Calculated properties

r2SCAN+rVV10 run on adsorption system of Mo(CO)6 on hydroxylated ZrO2(-111) (monoclinic phase), 4.5 bridging OH nm^-2, non-dissociative adsorption, θ = 0.75 nm⁻² finished: shortest O-Zr bond length between adsorbate and surface = 2.61 Å, maximum change in Mo–C bond length upon adsorption = -0.030 Å